Calculated properties

## MgCd2ZnTe4 [I-4]
r2SCAN+rVV10 results
net magnetization: 0.00 μB per atom

## Al7Ti3 [I41/amd, tetragonal]
r²SCAN results
net magnetization: 0.00 μB per atom

## beta-CuSe
PBEsol results
net magnetization: 0.00 μB per atom

## ZnMnO(AsO4) [Pnma]
r2SCAN+U results
net magnetization: 0.50 μB per atom

## PoN8S15As8F48 [Cm, monoclinic]
rev-vdW-DF2 results
net magnetization: 0.00 μB per atom

## V5Se4 [C2/m, monoclinic]
r²SCAN results
net magnetization: 0.00 μB per atom

## perovskite SrGeO3
HSE06 results
net magnetization: 0.00 μB per atom

## V8Ti [I4/mmm, tetragonal]
r²SCAN results
net magnetization: 0.00 μB per atom

## AlCuHo [P-62m, hexagonal]
r²SCAN results
remark: 4f moments left out
net magnetization: 0.00 μB per atom
experimental value: saturation moment per atom 2.86 μB (Fe2P type, printed per rare-earth atom)

## ordered BeGe0.5Si0.5N2 [Pc, monoclinic]
r2SCAN+rVV10 results
net magnetization: 0.00 μB per atom

## PtBe7Sn8As16 [I-4]
r2SCANh results
net magnetization: 0.02 μB per atom

## CaSbO3 [P21/c, monoclinic]
HSE06 results
net magnetization: 0.00 μB per atom

## Ti2VO6 [P42/mnm]
HSE06 results
net magnetization: 0.00 μB per atom

## Al2Ir3La [P6/mmm, hexagonal]
r²SCAN results
net magnetization: 0.00 μB per atom

## SnZn2O4 [P4122, tetragonal]
r²SCAN results
net magnetization: 0.00 μB per atom

## Al4W11 [P-1, triclinic]
r²SCAN results
net magnetization: 0.00 μB per atom